{"formula": "rock salt HfC (110) surface", "sg": "No. 225", "case": "4.9 Å film", "xc": "PBE", "WF [eV]": 3.59, "experiment": "HfC (Fm-3m): work function = 3.3 eV (approximate value)"}
{"formula": "PdAs2", "sg": "No. 139", "xc": "PBE+D3(BJ)", "ΔEf [eV atom⁻¹]": -0.08}
{"formula": "alpha-Al2O3", "sg": "R-3c", "xc": "HSE06@PBE", "theoretical energy gap [eV]": 7.93, "experiment": "band gap = 8.8 eV (α, 300 K)"}
{"formula": "Al2NP (100) surface", "sg": "No. 115", "case": "8.9 Å film", "xc": "MACE-MPA-0 (machine-learned potential)", "E_surf [J/m^2]": 0.96}
{"formula": "Pt", "sg": "Fm-3m", "case": "neutral Pt interstitial, 27-atom cell", "xc": "r²SCAN", "DOS near EF (about ±0.4 eV) [states/eV per atom]": 1.304}
{"formula": "GaInSe2", "sg": "No. 160", "case": "free-standing 2D crystal, 1 layer", "xc": "r²SCAN+rVV10", "theoretical minimum vertical band gap [eV]": 2.076}
{"formula": "VTi3Si8", "sg": "No. 21", "xc": "PW91", "DOS near EF (about ±0.4 eV) [states/eV per atom]": 0.315}
{"formula": "PtSeTe", "sg": "P3m1", "case": "sheet, 3 layers", "xc": "r²SCAN+D3(BJ)-ATM", "remark": "doubtful", "WF [eV]": 4.18}
{"formula": "CoCu", "sg": "R-3m", "case": "(11-20) surface, 8.6 Å film", "xc": "PBEsol", "E_surf [J/m^2]": 2.34}
{"formula": "SnHfS4", "sg": "No. 12", "case": "free-standing 2D crystal, 3 layers", "xc": "PBE+D3(BJ)", "E_vac − E_VBM [eV]": 6.48}
{"formula": "AgCuF4", "sg": "P21/c", "xc": "PBE", "minimum nearest-neighbour distance [Å]": 1.859}
{"formula": "InGaS2", "case": "neutral S vacancy (next to 3 In) in a sheet, 36-atom cell", "xc": "HSE06", "remark": "doubtful", "E_vac − E_VBM [eV]": 6.17}
{"formula": "Sn2TiS3Se3", "sg": "No. 156", "xc": "PBEsol", "remark": "doubtful: it includes the strain energy of another functional's geometry", "ΔEf [eV atom⁻¹]": -0.64}
{"formula": "ZrTe (11-20) surface", "sg": "No. 187", "case": "7.6 Å film", "xc": "PBE", "electron affinity (EA) [eV]": 3.72}
{"formula": "AgZnPt2", "sg": "No. 123", "case": "neutral point defect Zn(Pt), 32-atom cell, from the pure elements", "xc": "r²SCAN+SOC", "remark": "doubtful: it includes the strain energy of another functional's geometry", "formation energy [eV]": -0.50}
{"formula": "TiGeO4 (010) surface", "sg": "No. 65", "case": "16.3 Å film", "xc": "revPBE", "E_vac − E_VBM [eV]": 7.47}